iodine atom bound to the bare copper(111) surface, coverage 1.14 per nm²
functional: vdW-DF2
remark: the same calculation in r2SCAN+rVV10 missed its lab check; the program warned about an electronic state
ΔE_ads (negative means binding): -2.29 eV
adsorption energy referenced to half a gas-phase I2 molecule: -1.34 eV